Computed values

harmonic transition-state theory on optB88-vdW//rev-vdW-DF2 predicts that the reaction Hf(NH2)Br* → Hf(NH)Br* + H* on Hf/N-terminated HfN(100) (remark: the same calculation in rev-vdW-DF2 missed its lab check on barriers; the program warned about an electronic state; the barrier may be too low, as DFT didn't follow the whole path) has a log10 of the forward rate constant in s⁻¹ (200 °C) of 5.7, a log10 of the forward rate constant in s⁻¹ (300 °C) of 6.9, a log10 of the forward rate constant in s⁻¹ (400 °C) of 7.8 and a log10 of the backward rate constant in s⁻¹ (300 °C, per site at unit coverages) of 1.4.

transition-state theory on r2SCAN+rVV10 gives the reaction N-H* + HfCl4 → N-HfCl3* + HCl at a full inhibitor layer of CF3COOH (bound by CF3COOH + NH2* → C2O2F3* + NH3; 3.4 per nm²) on NH2/NH-terminated amorphous Si3N4 (4.3 NH2/nm², 4.3 NH/nm²) (lateral cell area 1.16 nm², under 10 Pa of gas) (remark: not checked against measurements; from a constrained structure, not a true saddle; its edge-sharing tetrahedra may be unusually reactive; one patch of a glass that a learned potential made; the slab has a lower form; with estimated vibrations) a log10 of the net rate per site in s⁻¹, ignoring competing reactions (150 °C) of -4.8, a log10 of the net rate per site in s⁻¹, ignoring competing reactions (250 °C) of -4.2 and a log10 of the net rate per site in s⁻¹, ignoring competing reactions (350 °C) of -3.8.

ωB97M-V//ωB97X-D3(BJ) gives the gas-phase dissociative ionization e⁻ + PhOMe → Ph⁺ + OCH3 + 2 e⁻ (parent molecule: anisole) a thermochemical threshold energy at 0 K of 12.38 eV.

transition-state theory on optB88-vdW//r2SCAN+rVV10 gives the reaction OctSH → C8H17S* + H* (by C-H scission; OctSH = 1-octanethiol) on bare (0001) face of ruthenium (lateral cell area 1.57 nm², under 10 Pa of gas) (remark: r2SCAN+rVV10 missed its lab check on sticking probabilities; crowded by its periodic images; with estimated vibrations) a log10 of the rate constant of the reaction from the adsorbed state in s⁻¹ (250 °C) of 5.4.

RPBE//rev-vdW-DF2 gives an adlayer of Me-amd on Si-terminated NiSi2(111) (1.54 nm² cell, Me-amd: N,N'-dimethylacetamidinate) (remark: not checked against measurements) a mean formation energy per adsorbate (0.7 per nm², against CH4(g), NH3(g) and H2(g)) of 4.87 eV, a mean formation energy per adsorbate (1.3 per nm², against CH4(g), NH3(g) and H2(g)) of 4.95 eV, a mean formation energy per adsorbate (2.0 per nm², against CH4(g), NH3(g) and H2(g)) of 5.19 eV, a mean formation energy per adsorbate (2.6 per nm², against CH4(g), NH3(g) and H2(g)) of 5.38 eV, a mean formation energy per adsorbate (3.3 per nm², against CH4(g), NH3(g) and H2(g)) of 5.78 eV and a mean formation energy per adsorbate (3.9 per nm², against CH4(g), NH3(g) and H2(g)) of 6.14 eV.

PBEsol on r2SCAN geometries predicts that the twin lamella with a thickness of 3d (d = interplanar spacing) on (111) in ZnTe in F-43m (both boundaries taken together) has a step in an electron's potential energy across the fault (going towards the cation face) of -0.021 eV.

r2SCAN on r2SCAN+rVV10 geometries gives intact adsorbed SiH2 on low-cristobalite SiO2 (101) facet terminated by single silanols at 4.9/nm² (surface coverage 0.61 nm⁻²) (remark: at best metastable, as a reacted form is lower) a shift of the vacuum level by the adsorbate (relative to the adsorbate-free surface) of 0.19 eV.

r2SCAN+rVV10 gives GaN in the flat-layer P6_3/mmc-type hexagonal structure (planarity imposed), 8.33% of cation sites occupied by Lu (film constrained in plane to the (0001) net of the wurtzite phase, equibiaxial strain +2%, alloy modeled by one Ga44Lu4N48 SQS) (remark: not checked against measurements) a lattice constant a of 3.286 Å and a lattice constant c of 4.856 Å.

r2SCAN+rVV10//rev-vdW-DF2 predicts that Cl atom transfer from adsorbed AlHCl to the Al-terminated RuAl(100) surface, leaving AlH* (remark: this method puts whole depositions too far uphill) has a reaction energy (each species adsorbed separately) of 0.29 eV.

rev-vdW-DF2 gives atomic P adsorbed on Al-terminated Al3Ta(110) (remark: this method missed its lab check) a formation energy (against PH3(g) and H2(g)) of -0.92 eV.

ωB97M-V//ωB97X-D3(BJ) predicts that gaseous HfF3(NMe3) (name: trifluoro(trimethylamine)hafnium) (remark: not checked against measurements) has an adiabatic ionization energy of 5.29 eV.

r2SCAN+rVV10 predicts that Ru_6 on α-Al2O3(0001) with 15.3 μ-OH per nm² (hydroxylated surface) (lowest-energy structure found, unreacted with the surface) (remark: this method missed its lab check; rests on an intact structure that is metastable against reacting with the surface) has a binding energy per atom against isolated adatoms (positive if bound) of 2.71 eV.

PBEsol on HSE06 geometries predicts that interstitial H next to interstitial H in h-BN in P63/mmc (at the measured lattice, charge +1, spin 1/2, about Cs symmetry, nucleus: N with 1 H at 1.03 Å and 3 B at 1.52 to 1.56 Å, 2.28 Å from the atom with the most spin) (remark: this charge is never the stable one) has an isotropic ¹⁴N hyperfine coupling a of 16.6 MHz, an axial ¹⁴N hyperfine coupling b (A∥ = a + 2b) of 1.39 MHz, a quadrupole coupling eQVzz/h of ¹⁴N of 1.54 MHz and a net spin on the atom (in its Voronoi cell) of 0.024 electrons.

PBEsol on HSE06 geometries gives the model's 2 Si atoms bonded to three Si and one O in the Si in a stack of Al2O3/SiO2 gate stack on Si(001) (remark: atoms' shifts narrowly missed their lab check; one small model of the interface; the frozen core made Si's shifts 12% too large in test molecules) a mean initial-state Si 2p binding-energy shift (relative to the mean line inside the Si) of 0.53 eV, a lowest initial-state Si 2p binding-energy shift (relative to the mean line inside the Si) of 0.44 eV and a highest initial-state Si 2p binding-energy shift (relative to the mean line inside the Si) of 0.62 eV.

RPBE//rev-vdW-DF2 predicts that the reaction SiHCl3* → SiHCl2* + Cl* on Si-terminated TaSi2(10-12) (remark: not checked against measurements) has a reaction energy (each species adsorbed separately) of -0.50 eV.

harmonic transition-state theory on RPBE//rev-vdW-DF2 gives the surface reaction CH3C(O)CC(CH3)O_ads → CH3C(C)O_ads + CH3CO_ads over Ir(111) a log10 of the forward rate constant in s⁻¹ (200 °C) of 3.4, a log10 of the forward rate constant in s⁻¹ (300 °C) of 5.0, a log10 of the forward rate constant in s⁻¹ (400 °C) of 6.0 and a log10 of the backward rate constant in s⁻¹ (300 °C, per site at unit coverages) of -1.5.

r²SCAN predicts that lanthanum-doped wurtzite Al0.67Sc0.33N (8.33% of cation sites) ((0001) film, biaxial strain ε = -2%, one quasi-random cation arrangement in an Al28Sc16La4N48 cell) (remark: not checked against measurements) has a static permittivity perpendicular to c (at fixed strain) of 11.24 and a static permittivity along c (at fixed strain) of 14.19.

RPBE ΔSCF on r2SCAN+rVV10 geometries gives a surface Mo atom (bonded to 2 O and 10 Mo, and to O of the adsorbate; 1.1 Å below the adsorbate-free surface's top heavy atom; one of 2 alike) beside reacted H2O2 (split into 2 × OH (on Mo)) on Mo(110), with half a layer of O in threefold hollows (2×1) (coverage 0.89 per nm²) (remark: other products may be lower) a core-level Mo 3d5/2 binding energy (from the Fermi level, calibrated to one measured line) of 228.36 eV and a core-level Mo 3d5/2 binding-energy shift (relative to the substrate's own line) of 0.46 eV.

r²SCAN predicts that a S dopant on a Si site in 4H-SiC in P63mc (4H polytype, charge -2, on the Si site with 4 C at 1.88 to 1.89 Å, atom: S with 3 C at 1.86 to 2.33 Å, part of the defect) has a Bader charge of S (ground state) of 0.03 e.

rev-vdW-DF2 gives SiClI2 on Co/Si-terminated CoSi2(110) (remark: some starts fell apart, so it may be short-lived) a shortest bond from adsorbate Si to surface Co of 2.20 Å, a shortest bond from adsorbate Si to surface Si of 2.81 Å, a shortest bond from adsorbate I to surface Si of 3.11 Å, a shortest bond from adsorbate I to surface Co of 2.64 Å, a Cl-Si bond length within the adsorbate of 2.08 Å and a longest Si-I bond length within the adsorbate of 2.72 Å.

RPBE ΔSCF on r2SCAN+rVV10 geometries predicts that a C atom (in C4F3; bonded to F and C, and to Si and Ti of the surface) of reacted hexafluorobutadiene (split into C4F3 (on Si and Ti) and 3 × F (on Ti)) on clean C54-TiSi2(001) (surface coverage 0.64 nm⁻²) (remark: not checked against measurements; the thin slab distorts; the surface is metastable, as it has a lower form; other products may be lower) has a core-level C 1s binding-energy shift (relative to C bonded to 2 F and C in gaseous C4F6, after adding the adsorbate-free surface's work function) of -6.85 eV.

LAK on r2SCAN geometries predicts that an O atom (bonded to 1 In and 3 Zn at 1.96 to 2.13 Å) (the higher in coupling of 2 such) in non-crystalline In-Zn oxide of metal composition In:Zn = 1:3 (sample 4, generated by quenching, no defect introduced) (remark: such values missed their lab check; a learned potential made the glass) has a quadrupole coupling C_Q of ¹⁷O of 2.63 MHz.

r2SCAN+rVV10 predicts that indium-doped wurtzite Al0.67Sc0.33N (4.17% of cation sites) (fully relaxed, single Al30Sc16In2N48 SQS) has a mean Born effective charge of Al (perpendicular to c) of 2.64 e, a mean Born effective charge of Al (along c) of 2.75 e, a mean Born effective charge of Sc (perpendicular to c) of 3.00 e, a mean Born effective charge of Sc (along c) of 3.26 e, a mean Born effective charge of In (perpendicular to c) of 2.69 e and a mean Born effective charge of In (along c) of 3.00 e.

r2SCAN+rVV10//rev-vdW-DF2 predicts that CH3N(CH3)CH2CN(CH3)CH3(a) → CH3N(CH3)CCH2(a) + N(CH3)2(a), NiAl(110), Al/Ni termination (remark: not checked against measurements) has a reaction energy (each species adsorbed separately) of -0.15 eV.

rev-vdW-DF2 predicts that gaseous Zn2(S2CNEt2)4 (from the crystal with space group P21/c, 2 formula units per primitive cell) has a dipole moment of 0.00 D, a lowest harmonic wavenumber of 6 cm-1 and a mean Zn-S bond length of 2.380 Å.

scalar-relativistic r2SCAN gives an isolated pair of neutral He and Al atoms (lowest electronic state found, classical scattering by the repulsive part of the potential, by centre-of-mass energy) (remark: not checked against measurements) a momentum-transfer cross section (at 100 eV) of 1.11 Å², a momentum-transfer cross section (at 300 eV) of 0.451 Å², a momentum-transfer cross section (at 1000 eV) of 0.133 Å² and a momentum-transfer cross section (at 3000 eV) of 0.0380 Å².

r2SCAN-D4//ωB97X-D3(BJ) predicts that the electron-attachment-induced fragmentation of vapor-phase HOCO into CO2⁻ and neutral H (parent molecule: hydroxyformyl radical) (remark: not checked against measurements) has a thermochemical threshold energy at 0 K of 0.42 eV.

ωB97M-V/SMD//B3LYP-D4 predicts that the reaction Ge(OH)3-OGe(OH)3 + CH3COOH (aq, Ge-O cleavage, GeO2 cluster model) (3 additional explicit water molecules, 1 M etchant, associative mechanism) (remark: this method missed its lab check) has a Gibbs energy of the reactant complex relative to the separated reactants (25 °C) of 10.6 kJ/mol, a Gibbs energy of the first transition state relative to the separated reactants (Ge-O forms, 25 °C) of 48.4 kJ/mol, a Gibbs energy of the first intermediate relative to the separated reactants (adduct, 25 °C) of 29.3 kJ/mol, a Gibbs energy of the second transition state relative to the separated reactants (H transfer, 25 °C) of 35.3 kJ/mol, a Gibbs energy of the second intermediate relative to the separated reactants (adduct, 25 °C) of 30.9 kJ/mol and a Gibbs energy of the third transition state relative to the separated reactants (Ge-O breaks, 25 °C) of 41.6 kJ/mol.

ωB97M-V//ωB97X-D3(BJ) predicts that the gas-phase DEA pathway from ZrF(OH) to the fragment anion OH⁻ and its neutral counterpart ZrF (remark: not checked against measurements; a ground state's spin is unsure) has a thermochemical threshold energy at 0 K of 3.69 eV.

rev-vdW-DF2 gives epitaxial Mo strained to the in-plane lattice of Pd(111) (remark: the same calculation in r2SCAN+rVV10 missed its lab check on wetting) an energy per atom to add monolayer 1 from the unstrained bulk metal (negative if it wets) of 0.53 eV, an energy per atom to add monolayer 2 from the unstrained bulk metal of 0.22 eV, an energy per atom to add monolayer 3 from the unstrained bulk metal of 0.32 eV, a change in surface energy from the first monolayer, against the bulk metal of 1.27 J/m², a binding energy per atom of the first monolayer against free atoms (positive if bound) of 6.23 eV and an energy per atom to bury the first monolayer under the substrate's top layer of -0.86 eV.

HSE predicts that Cr in an interstitial position in trigonal Te (remark: a lower state may be missing; a further charge may be stable; a charge may not be stable; this method missed its lab check) has a highest stable charge of 2 e.

ωB97X-D3(BJ) predicts that the gas-phase reaction Hf(CH3)2Cp2 + HOSiH2OSiH2OH → Hf(OSiH2OSiH2OH)(CH3)Cp2 + CH4 (second reactant: a molecular model of a pair of neighbouring silanols; surface modeled: silica) has a reaction entropy at 298 K and 1 bar of -64.0 J/(mol K) and a zero-point contribution to the reaction enthalpy of 3.5 kJ/mol.